Q: What does DFT-PBEsol give for Rb2NbCl4Br2 (space group I4/mmm)?
A: The average DOS within approximately ±0.4 eV of the Fermi level is 0.757 states/eV per atom, the modulus of rigidity (Hill average) is 7.39 GPa, the Hill-averaged Young's modulus is 18.83 GPa, the elastic constant C11 is 25.53 GPa, the elastic constant C12 is 6.38 GPa and the elastic constant C13 is 10.17 GPa.

Q: What does DFT (LDA) give for V8N (space group P42/mnm) (remark: doubtful: it includes the strain energy of another functional's geometry)?
A: The E_f is -0.4 eV per atom.

Task: estimate the DFT-r2SCAN result for Zn substituting for Mg in BaSrMgIn (space group F-43m) (1 in 8).
Answer: unit-cell edge length a 8.377 Å, avg. dopant–NN distance (8 neighbors) 3.526 Å and change in average atomic volume -1.060 %

Task: estimate the r2SCAN+D3(BJ) result for 1T-titanium ditelluride (space group P-3m1).
Answer: E_f -0.8 eV per atom
Experimentally, it has a formation enthalpy of -0.736 eV/atom.

Task: estimate the r2SCAN+SOC result for ScIrGa2(001) (space group P21/m) (thickness t = 4.8 Å).
Answer: WF 4.1 eV

Task: estimate the SOGGA11 result for Rb3Li3Zn2CdS6 (space group F222) (remark: doubtful: it includes the strain energy of another functional's geometry).
Answer: energy of mixing ΔE_mix (reference states: RbLiCdS2 and RbLiZnS2, both in space group I-4m2) -2.202 meV/atom

Q: What does WC give for an Ag-on-Cd substitution in Sr2PbO4-type cadmium stannate (substituted fraction x = 1/8)?
A: The total magnetic moment per cell is 1 μB and the largest atomic spin magnetic moment is 0.373 μB.

Task: estimate the DFT-PBEsol result for a Ba-on-Sr substitution in SrPtPd2As (space group C2/m) (substituted fraction x = 1/6).
Answer: ΔE_sub 0.2 eV

Task: estimate the PBEsol+SOC result for YbGdCu4 (space group I-4m2) (remark: 4f moments left out).
Answer: average DOS within approximately ±0.4 eV of the Fermi level 0.935 states/eV per atom, largest atomic spin magnetic moment 6.768 μB and largest single-atom μ_orb (magnitude) 0.084 μB

Q: What does DFT-PBEsol give for a Zn-on-Ni substitution in Pt5NiP (space group P4/mmm) (substituted fraction x = 1/4) (remark: doubtful: the cells may be in different spin or electronic states, so their differences needn't come from the stated change)?
A: The total magnetic moment per cell is 1.396 μB.

Task: estimate the HSE12s result for YCu2Si2 (space group Fmmm).
Answer: elastic Debye temperature θ_D 494.6 K

Q: What does DFT-HSE06 give for MgZn4S3Te2 (space group R3m)?
A: The unit-cell edge length a is 4.061 Å, the c lattice constant is 50.62 Å, the crystal density is 4.390 g/cm^3, the nearest-neighbor distance averaged over all atoms is 2.440 Å and the shortest interatomic distance is 2.334 Å.